First-principles data

## [SbF4(OH)2]⁻(aq), octahedral, spin multiplicity 1
B3LYP-D4/C-PCM with no outer waters results
shortest bond length from Sb to F: 1.957 Å
longest bond length from Sb to F: 1.965 Å
bond length from Sb to hydroxide: 1.970 Å

## aqueous [SbF2(OH)4]⁻, octahedral, singlet
B3LYP-D4/C-PCM with no outer waters results
shortest bond length from Sb to F: 1.981 Å
longest bond length from Sb to F: 1.989 Å
shortest bond length from Sb to hydroxide: 1.991 Å
longest bond length from Sb to hydroxide: 2.000 Å